{"compound": "substitutional C on Si sites at the WSi2(110)/TaN(0001) interface (tetragonal WSi2, Ta-terminated WC-type TaN)", "system": "substitution at the most compressed Si site, coverage one solute per 0.71 nm², 4 and 9 surface cells matched, relative rotation 0.2°, TaN strained 3.1% and 2.3%", "method": "r2SCAN", "remark": "not checked against measurements; an idealized interface, with no sites tried inside the TaN", "bulk-to-segregation-site energy difference for the solute, substitutional in bulk WSi2 as reference (negative = exothermic segregation) [eV]": -0.39}
{"compound": "bare, unpassivated (110) InP", "system": "C atom (in C2H5Zn; bonded to 3 H and C) of the adsorbed product of the step ZnEt2 → ZnEt* + Et*, areal coverage of 0.68 per square nanometer", "method": "r2SCAN+rVV10", "remark": "the product may have lower forms", "internuclear distance of the carbon-hydrogen bond [Å]": 1.09, "d(C–C) [Å]": 1.53, "height along the surface normal, measured from the adsorbate-free slab's topmost heavy atom [Å]": 3.0}
{"compound": "fcc Cu Σ13 (431)[-111] symmetric tilt GB with Si at the boundary", "system": "1.02 solutes per nm² of boundary", "method": "PBEsol", "remark": "the same calculation in r2SCAN missed its lab check", "lowest segregation energy E_seg,min with respect to the most stable solute site in bulk Cu (negative if bound) [eV]": -0.36}
{"compound": "cubic (zinc-blende) ZnS(110) with H2S adsorbed two-thirds molecularly and one-third dissociatively as SH and H, at one molecule per surface Zn site", "system": "band of the Zn-S stretch of SH bonded to Zn (one mode per cell) at the reacting site before the step S-H* + MoO2Cl2 → S-MoO2Cl* + HCl, cell covering 1.2 square nanometres", "method": "rev-vdW-DF2", "average bond length for the stretching mode [Å]": 2.296}
{"compound": "diamond (110) (H-terminated apart from the reacting site)", "system": "reaction PH3(g) → PH2* + H* (dissociative adsorption) at two bonded surface atoms (bare C and bare C), cell cross-section 1.07 nm² parallel to the surface", "method": "RPBE//r2SCAN+rVV10", "remark": "not checked against measurements", "precursor-state adsorption energy before reaction (negative = bound) [eV]": 0.09, "product energy referenced to the separated reactants [eV]": -1.47}
{"compound": "the aqueous conversion of [Cu(C6H15NO3)(H2O)]²⁺ (trigonal bipyramidal, doublet, ligand bound by 3 alcohol OH and 1 amine N, protonated at coordinated alcohol O ×3) to [Cu(C6H15NO3)(H2O)3]²⁺ (octahedral, doublet, ligand bound by 2 alcohol OH and 1 amine N, protonated at alcohol O and coordinated alcohol O ×2)", "system": "balanced by liquid water; ligand, in any protonation state: triethanolamine", "method": "LC-ωPBE-D3(BJ)/SMD//B3LYP-D4 with no outer waters", "remark": "not checked against measurements; a structure keeps a stray imaginary mode", "standard ΔG at 25 °C [kJ/mol]": 30.2}
{"compound": "a-In–Ga–Zn–O with cation ratio In:Ga:Zn = 5:1:6", "system": "O atom (bonded to 2 In and 2 Zn; 3.96 Å from the defect) at two interstitial H from a split H2 (charge 0; as one H on metal and a hydroxyl; the metals nearest to either H are Zn at 1.7 Å, Zn at 1.8 Å, In at 2.7 Å, Zn at 2.7 Å and Zn at 2.7 Å)", "method": "r2SCAN", "remark": "not checked against measurements; a learned potential made the glass; with the core hole its sign may differ", "initial-state O 1s core-level binding energy shift relative to the O average in the defect-free film [eV]": -0.31, "defect-induced initial-state shift in the O 1s binding energy of the same atom [eV]": -0.17}
{"compound": "wurtzite Al0.67Sc0.33N with Zn on 2.08% of the cation sites and Hf on 2.08% of the cation sites", "system": "stress-free, one quasi-random Al30Sc16HfZnN48 cell, uniform polarization reversal through the layered hexagonal structure", "method": "r2SCAN", "remark": "not checked against measurements", "switching barrier Eb [meV per formula unit]": 82.1, "ΔE between final and initial polarization states, E_final − E_initial, with dopants kept on their original sites [meV per formula unit]": 6.3, "Ps = ΔP/2 along the c axis [μC/cm2]": 108.7}
{"compound": "single W adatom on Ir-substituted Ta(110) (Ir in 1/4 of the top layer)", "method": "RPBE", "remark": "not checked against measurements; the added element's arrangement is assumed", "activation energy for adatom hopping along the easiest direction [eV]": 1.758, "activation energy for adatom exchange with a surface atom [eV]": 1.125}
{"compound": "HfO2 on Si(001) with an interfacial SiO2 layer", "system": "O vacancy (charge 0; 4.5 Å into the amorphous HfO2 from the SiO2/HfO2 interface nearest the channel's upper face; nearest its centre are Hf at 1.8 Å, Hf at 1.9 Å and O at 2.2 Å) in a stack", "method": "PBEsol on HSE06 geometries", "remark": "atoms' shifts narrowly missed their lab check; one small model of the interface", "defect-induced initial-state Hf 4f core-level shift for one atom 1.8 Å from the defect center [eV]": -0.45, "defect-induced initial-state Hf 4f core-level shift for one atom 1.9 Å from the defect center [eV]": -0.23, "defect-induced initial-state O 1s core-level shift for one atom 2.2 Å from the defect center [eV]": -0.02, "defect-induced initial-state Hf 4f core-level shift for one atom 2.3 Å from the defect center [eV]": -0.39, "defect-induced initial-state O 1s core-level shift for one atom 2.3 Å from the defect center [eV]": 0.21, "defect-induced O 1s core-level binding energy shift (initial-state approximation, mean of 2 atoms at 2.8 Å from the defect centre, lower-valued of 2 groups there) [eV]": -0.05}
{"compound": "bixbyite In2O3", "space_group": "Ia-3", "system": "defect pair of an Al-on-In substitution and a Mo-on-In substitution (Al_In–Mo_In), charge +2, spin 1/2, on the In site with 6 O at a mean 2.18 Å and the In site with 6 O at a mean 2.19 Å, about C1 symmetry, nucleus: In with 6 O at 2.12 to 2.38 Å, 3.35 Å from the atom with the most spin", "method": "DD-PBE0 on HSE06 geometries", "e²Qq/h of ¹¹⁵In [MHz]": -137, "Voronoi spin population of the atom [electrons]": 0.002}
{"compound": "Si52N56H16 model of Si-rich a-SiN:H with 13% hydrogen content", "system": "one Ar atom, at one cell's bottleneck, in a ring of 6 Si and 4 N atoms, centred 1.04 Å from the nearest atom of the undisturbed glass, closest contact Ar to Si 2.35 Å", "method": "rev-vdW-DF2 on r2SCAN+rVV10 geometries", "remark": "not checked against measurements; the glass is a bond-switching model; bonds of the glass change", "permeation barrier (highest point on the lowest-barrier path through the glass, relative to the free gas) [eV]": 7.28, "ETS − E_min for diffusion (TS: highest point of the easiest path through the glass, min: lowest-energy site) [eV]": 7.42}